Simulation summary

tetragonal TiW in P4/nmm, No. 129 by LDA => density of states within about 0.2 eV of the Fermi level 1.444 states/eV per atom, mean Fermi velocity 3.369 10⁵ m/s
MgCd3O4 in P-43m by PBEsol => formation energy -1.4 eV/atom
VPd2Pt in P4/mmm by SevenNet-l3i5 (machine-learned potential) (remark: without LO-TO splitting) => highest zone-center phonon frequency 224 cm-1
trigonal B3N2P in P3m1, No. 156 by LDA => density of states within about 0.2 eV of the Fermi level 0.034 states/eV per atom